Calculated properties

Calculations on manganese on the copper site in CuAuMg4 in I422, no. 97 (1/4 substitution) with HSE06 (remark: doubtful) yield a cell spin magnetic moment of 3.966 Bohr magnetons.

With RS-DDH, we obtain for Fr2HCl in R-3m, no. 166 a calculated widest DOS gap near the Fermi level EF of 5.301 eV and a calculated ε(lowest unoccupied) − ε(highest occupied) of 5.301 eV.